HISS + transition-state theory with r²SCAN prefactors gives substitutional hydrogen on an oxygen site (H_O) in amorphous Ga2O3 (site average) (remark: a learned potential made the glass; not checked against measurements) a log10 hopping rate [s⁻¹], easiest (lowest-Ea) H hop among metals, charge +1, 100 °C of -10.0, a log10 hopping rate [s⁻¹], easiest (lowest-Ea) H hop among metals, charge +1, 250 °C of -3.3 and a log10 hopping rate [s⁻¹], easiest (lowest-Ea) H hop among metals, charge +1, 400 °C of 0.5.

r²SCAN+rVV10 gives the reaction O-H* + PH3 → O-PH2* + H2 on amorphous HfO2 film surface with an areal OH density of 6.7/nm² (1.19 nm² supercell) (remark: one patch of a glass that a learned potential made) a qB(reacting O, TS) from Bader charge analysis of -1.37 e and a qB(reacting P, TS) from Bader charge analysis of 1.69 e.